rhombohedral Li2NiO2 (space group No. 166) / PBEsol (remark: without LO-TO splitting) / ω_max(Γ) 563 cm⁻¹
orthorhombic RuB2, +2.25% shear strain between [001] and [100] / PBEsol+DMFT / largest long-lived d-shell local moment in the paramagnetic state 0.044 μB / largest equal-time local magnetic moment of any d shell 1.504 μB / ratio of the quasiparticle effective mass to the band mass 1.074
MgCdAl4O8 (space group F-43m) / r2SCAN+D3(BJ) / formation energy -3.00 eV atom⁻¹
tetragonal CsCaBrCl2 (space group No. 127) / PBEsol+D3(BJ) / CBM effective mass 0.66 m_e
tetragonal Pd5SiP (space group No. 123) / PBEsol / elastic stiffness c33 279.2 GPa / elastic stiffness c44 58.11 GPa / VRH Poisson's ratio 0.369 / speed of sound (longitudinal, polycrystalline) 5.322 km/s / polycrystalline transverse sound velocity 2.422 km/s / Debye temperature derived from elastic moduli 335.3 K
rhombohedral ordered In0.2Ga0.8P0.4As0.6 (space group No. 160), at 1 GPa / PBEsol (remark: without LO-TO splitting) / ω_max(Γ) 372 cm⁻¹
tetragonal InGa2AsSb2 (space group No. 119) / PET-MAD-S 1.6 (machine-learned potential) / formation energy -0.25 eV atom⁻¹
orthorhombic ordered NbNiSi0.5Ge0.5 (space group No. 74) / r2SCAN / mean nearest-neighbour (NN) distance of germanium for a coordination number of 4 2.358 Å